formula, space group, case, method, remark, result, lab value
anti-NiAs-type NbN, -, "(10-10) face, 7.7 Å film", DFT-PBE, -, surface formation energy 2.2 J/m², -
Ti2N2O, Cmc21, "(010) surface, 6.1 Å film", DFT-PBE, -, IP 4.8 eV, -
HfWS2Se2, P3m1, "neutral Se vacancy (next to 3 Hf), 24-atom cell, from the pure elements", optB88-vdW, doubtful: it includes the strain energy of another functional's geometry, defect formation energy 2.0 eV, -
Al4N3F3, C2, -, PBE+D3(BJ), -, reciprocal of the direction-averaged inverse hole effective mass 1.880 m_e, -
BaSrZrRuO6, F-43m, -, DFT-PBEsol, -, average volume per atom 13 Å³ per atom, -
ZrTiS3Se, P3m1, "iodine replacing selenium (I_Se), 1 in 4", r2SCAN+D3(BJ), -, unit-cell parameter a 3.592 Å; lattice parameter c 11.89 Å; average distance from the impurity site to the 3 nearest atoms 2.842 Å; volumetric strain based on volume per atom 2.277 %, -
AlGaN2, P3m1, "(11-20) face, 6.3 Å film", DFT-PBE, -, computed lowest direct band-gap energy E_dir 2.157 eV, -
WMoSi4, C2/m, "(100) surface, 15.6 Å film", DFT-PBEsol, -, surface formation energy 2.7 J/m², -
Ge3C, P3m1, "(11-20) face, 5.4 Å film", DFT-PBEsol, -, mean nearest-neighbor separation 2.046 Å; distance between the top and bottom atomic planes of the slab 4.866 Å; minimum interatomic distance 1.498 Å, -
tetragonal rutile SnO2, -, "neutral tin vacancy (V_Sn), 24-atom cell", hybrid DFT (HSE06), doubtful, computed widest gap in the density of states around EF 0.908 eV, undoped SnO2 (P42/mnm): band gap = 3.5 eV (approximate)
CoNi, R-3m, "neutral cobalt vacancy (V_Co), 32-atom cell", DFT-PBEsol, -, electronic DOS in a window of about ±0.4 eV centered on the Fermi energy 1.174 states/eV per atom; spin polarization near the Fermi level -67.63 %; net spin magnetic moment per cell 35.7 μ_B; maximum local spin moment 1.777 μ_B, -
RhSi, -, "(010) thin film, about 9 Å thick", DFT-PBEsol, -, electronic DOS in a window of about ±0.2 eV centered on the Fermi energy 0.307 states/eV per atom, -
B2 AlIr, Pm-3m, "neutral Al vacancy, 32-atom cell", DFT (r2SCAN), doubtful, electronic DOS in a window of about ±0.4 eV centered on the Fermi energy 0.121 states/eV per atom, -
RuO2, P42/mnm, "Sb substituting for Ru, 1 in 8", DFT-PBEsol, -, substitution energy E_sub -0.7 eV, -
MgZn2Se3, P3m1, "(11-20) face, 4.1 Å film", SevenNet-l3i5 (machine-learned potential), -, surface formation energy 0.3 J/m², -
Hf2SnS6, -, 2D sheet, DFT (r2SCAN), -, electron affinity χ 5.5 eV, -
MoFeAl, I4mm, "(100) face, 4.2 Å film", DFT-PBEsol, doubtful, mean nearest-neighbor separation 2.363 Å; distance between the top and bottom atomic planes of the slab 3.395 Å; minimum interatomic distance 2.174 Å, -
Si3Ge3N8, Pm, "aluminum replacing germanium (Al_Ge) (site 3 of 3), 16.7% Al", DFT-PBEsol, -, computed widest gap in the density of states around EF 3.271 eV; computed occupied-unoccupied gap 0.000 eV, -
epsilon-InSe, P-6m2, "2D sheet, 2 layers", HSE06@PBE, -, IP 6.0 eV, -
TiZnTe4, P2/m, "(100) surface, 11.8 Å film", DFT-PBEsol, -, mean nearest-neighbor separation 2.724 Å; distance between the top and bottom atomic planes of the slab 9.438 Å; minimum interatomic distance 2.667 Å, -
ZnNi3O4, Pm-3m, -, DFT (r2SCAN), not the ground state; doubtful, average volume per atom 9 Å³ per atom, -
rock-salt SnTe, Fm-3m, "(001) face, 12.8 Å film", DFT-PBE, -, surface formation energy 0.1 J/m², -
1T-PtSe2, -, "phosphorus replacing selenium (P_Se), 16.7% P", DFT (LDA), "doubtful: the average over energy may be far from the value at the Fermi level itself, and can even change the other way", electronic DOS in a window of about ±0.4 eV centered on the Fermi energy 0.250 states/eV per atom, -
CsCl-type CsI, Pm-3m, "(110) face, 6.6 Å film", DFT-PBE, -, surface formation energy 0.1 J/m², -
PbGe3Se4, I4/mmm, -, DFT (LDA), -, average volume per atom 23 Å³ per atom, -
MoAlB MAB phase, -, "(001) face, 4.6 Å film", DFT-PBEsol, -, surface formation energy 3.0 J/m², -
SnZnSe2, R3m, -, PBE+D3(BJ), -, lowest ω_opt(Γ) (< 0 if imaginary) 36.43 cm^-1, -
WRuO4, P-421m, "(001) face, 5.7 Å film", DFT-PBE, doubtful: it includes the strain energy of another functional's geometry, surface formation energy 1.5 J/m², -
BiSb3SeSTe4, -, 2D sheet, DFT-PBEsol, -, mixing energy relative to isostructural BiSb3Se2Te4 and BiSb3S2Te4 sheets 1.664 meV/atom, -
RuNiSi2, Pmn21, -, DFT-PBE, -, average volume per atom 13 Å³ per atom, -
SnSi5C4Ge2, P1, "neutral C vacancy (site 2 of 4), 24-atom cell, from the pure elements", DFT (LDA), -, defect formation energy 1.8 eV, -
sudburyite (PdSb), -, "bismuth replacing antimony (Bi_Sb), 1 in 16", PET-OMAD-S (machine-learned potential), -, substitution energy E_sub 0.2 eV, -